* cobalt aluminum gallium germanide (Co4Al4GaGe) (space group P-3m1), superlattice period 1 + 1: vdW-DF-cx average DOS within approximately ±0.4 eV of the Fermi level 0.690 states/eV per atom
* Hf4Ir3Rh3 intermetallic (space group Cmmm), superlattice period 1 + 1: r2SCAN average DOS within approximately ±0.4 eV of the Fermi level 0.662 states/eV per atom
* Rh2LaSi2O (space group I4/mmm): SCAN average DOS within approximately ±0.4 eV of the Fermi level 0.380 states/eV per atom
* Ti4IrCu (space group P4/mmm): PBEsol average DOS within approximately ±0.4 eV of the Fermi level 0.703 states/eV per atom
* Mo2NbZrSiGe (space group Pm), superlattice period 1 + 1: TASK average DOS within approximately ±0.4 eV of the Fermi level 0.539 states/eV per atom
* Mo2RhNi intermetallic (space group Pmmn): OFR2 average DOS within approximately ±0.4 eV of the Fermi level 0.732 states/eV per atom
* Zn4EuBaSi3Ge (space group Amm2), superlattice period 1 + 1: r2SCAN (remark: doubtful) average DOS within approximately ±0.4 eV of the Fermi level 0.397 states/eV per atom
* Nb4FeCu intermetallic (space group P4/mbm), superlattice period 2 + 2: PBEsol average DOS within approximately ±0.4 eV of the Fermi level 1.118 states/eV per atom